Computed values

crystal  space group  case  functional  remark  result
Au4 In7 Mg1  Amm2  middle pair  hybrid DFT (HSE06)  doubtful: it includes the strain energy of another functional's geometry  pair association energy (negative favors association) 0.012 eV
marcasite FeS2 (100)  -  11.0 Å film  DFT (PBEsol)  -  computed bandgap energy 0.0 eV
V2MoCr  P4/mmm  -  BEEF-vdW  -  computed bandgap energy 0.0 eV
ordered Zn0.5Hg0.5Te0.125S0.125Se0.75  Pm  -  TM  doubtful: it includes the strain energy of another functional's geometry  formation energy -0.3 eV atom⁻¹
Ir8 Pt1  I4/mmm  -  MACE-MPA-0 (machine-learned potential)  -  lowest optical phonon frequency at Γ (imaginary shown as negative) 112.1 cm-1
Li4ZnN2  R-3m  (11-20) surface, 5.4 Å film  DFT-LDA  -  ionisation energy 4.1 eV
Cr1 K1 S2  R3m  neutral S-site vacancy (V_S) (site 2 of 2), 28-atom cell  r2SCAN+rVV10  -  net spin magnetic moment per cell 23 μB; largest single-site spin moment (m_max) 3.287 μB
Al1 Ga1 S2 Se1  Cm  -  DFT (PBEsol)  -  V/N 22 A^3/atom
Bi1 Se3 Sn1  P21/m  -  DFT (PBEsol)  -  formation energy -0.3 eV atom⁻¹
Mo3 N4 Ti1  P63/mmc  -  r2SCAN+D3(BJ)-ATM  -  DOS near EF (about ±0.4 eV) 0.440 states/eV per atom
RbNiBr3  P63/mmc  -  DFT (r2SCAN)  not the ground state  largest single-site spin moment (m_max) 1.545 μB
Cu2ZnSnS4  I-42m  Ag substituting for Zn, 1 in 4  BEEF-vdW  doubtful: it includes the strain energy of another functional's geometry  substitution energy E_sub 1.5 eV
I3 Rb1 Zn1 (001)  C2/m  11.7 Å film  DFT (PBEsol)  -  surface energy 0.0 J m⁻²
Ag1 In2 Nb1  P4/mmm  neutral Nb self-interstitial (Nb_i), 32-atom cell  sX-LDA  -  DOS near EF (about ±0.4 eV) 0.338 states/eV per atom
Al2 Ni1 Rh1 (110)  Fm-3m  16.6 Å film  DFT (PBEsol)  -  workfunction 4.9 eV
Au1 Ba1 Ga2 Mg1 (100)  Imm2  11.1 Å film  DFT-LDA  -  workfunction 3.6 eV
Ge2 Pt1 Zr2  P4/mbm  -  hybrid DFT (HSE06)  -  computed bandgap energy 0.0 eV
YZrN2  R-3m  -  DFT-LDA  -  DOS near EF (about ±0.2 eV) 0.237 states/eV per atom; mean magnitude of the group velocity on the Fermi surface 8.316 10⁵ m/s
Ca1 O6 Pb1 Sr1 Zr1  R3  -  DFT (r2SCAN)  doubtful  directionally averaged hole effective mass (harmonic mean) 1.974 mₑ; mixing energy relative to Ca2ZrPbO6 and Sr2ZrPbO6 in the R3 structure 10.80 meV/atom
Al1 Au1 (100)  P4/nmm  10.6 Å film  DFT (PBEsol)  -  surface energy 1.2 J m⁻²
ordered Mg0.125Cd0.5Zn0.375S  Pm  neutral S-site vacancy (V_S) (site 5 of 8), 32-atom cell  DD-r2SCANH  -  computed largest energy gap near the Fermi level 2.800 eV; computed electronic gap between occupied and empty levels 2.800 eV
Mg1 Pt1 Sc1  Pnma  neutral antisite Sc on the Mg sublattice (Sc_Mg), 24-atom cell  DFT (r2SCAN)  -  DOS near EF (about ±0.4 eV) 0.671 states/eV per atom
Mo1 O5 V1  P4/n  O-site Br (Br_O) (2-fold site), 1 in 20  hybrid DFT (HSE06)  doubtful  net spin magnetic moment per cell 3 μB; largest single-site spin moment (m_max) 1.481 μB
La6Ge2AsTe3  P-1  -  TM  -  DOS near EF (about ±0.4 eV) 0.286 states/eV per atom
ordered Sn0.8Ge0.2Te (110)  I4  13.9 Å film  hybrid DFT (HSE06)  -  ionisation energy 4.6 eV
Al3 La1 Mn1  Pm-3m  -  M06-SX  -  DOS near EF (about ±0.4 eV) 0.216 states/eV per atom
rock-salt InP  Fm-3m  -  hybrid DFT (HSE06)  -  DOS near EF (about ±0.4 eV) 0.405 states/eV per atom
RhCo2  P4/nmm  (100) surface, 3.9 Å film  AM05  -  computed bandgap energy 0.0 eV
N8 Ti3 V1 Zr2  Cm  -  GFN1-xTB (tight binding)  doubtful: it relaxed to a cell whose proportions differ from the given one's by over 8%  V/N 9 A^3/atom
ordered CdS0.5Se0.5  R3m  neutral Cd-site vacancy (V_Cd) (site 2 of 8), 48-atom cell  DFT (r2SCAN)  doubtful  computed largest energy gap near the Fermi level 0.950 eV
ordered ScVGe0.5Si0.5  P4mm  -  DFT (PBEsol)  -  DOS near EF (about ±0.4 eV) 0.823 states/eV per atom; degree of spin polarisation around EF 0.06 %; largest single-site spin moment (m_max) 0.164 μB
SrGaSi  I41md  Ba substituting for Sr, 1 in 10  DFT (PBEsol)  -  DOS near EF (about ±0.4 eV) 0.438 states/eV per atom